Computed values

Ga6Ir2CeLa (space group Amm2, #38) was studied in DFT-r2SCAN, where its mean bond length at the Ce site for 16-fold coordination equals 3.335 Å.